Simulation summary

1. Fe2GaB2 (iron gallium boride) (P6_3/mmc): GGA-PBE E_f -0.21 eV per atom
2. ZnMgSi2O6 (R3): DFT-LDA E_f -2.81 eV per atom
3. Ta-Pt-Cu compound Ta2PtCu (P4/mmm): SevenNet-l3i5 (machine-learned potential) E_f -0.19 eV per atom
4. GaAl2P3 (gallium aluminum phosphide) (Imm2): r2SCAN+rVV10 E_f -0.65 eV per atom